| Formula | Space group | System | Theory | Magnetic moment [μB/atom] |
|---|---|---|---|---|
| NiFe3 | Immm, #71 | on the lattice of Fe3Pt | revTPSS | 2.25 |